Computed values

We ran HSE06-D3(BJ)//r²SCAN+rVV10 on the reaction Mo(CO)6 → Mo(CO)5* + CO at a full inhibitor layer of 2,2,6,6-tetramethyl-3,5-heptanedione (enol) (bound by Hthd + OH* → C11H19O2* + H2O; 1.4 per nm²) on amorphous SiO$_{2}$ surface with an OH density of 4.1 nm⁻² (1.45 nm² cell) (remark: not checked against measurements; one patch of a glass that a learned potential made; the reference layer relaxed to a lower form; the separated products may be too high; the slab has a lower form) and found that its energy of the separated products relative to the separated reactants is 0.97 eV.

When the gas-phase reaction SeH(iPr) → SeH + iPr is calculated with a collision-limit estimate on r²SCAN-D4//PBE0-D3(BJ) (remark: not checked against measurements), the log10 of the upper-bound first-order rate constant (s⁻¹) in the high-pressure limit at 200 °C is -7.7, the log10 of the upper-bound first-order rate constant (s⁻¹) in the high-pressure limit at 300 °C is -3.3 and the log10 of the upper-bound first-order rate constant (s⁻¹) in the high-pressure limit at 400 °C is -0.1.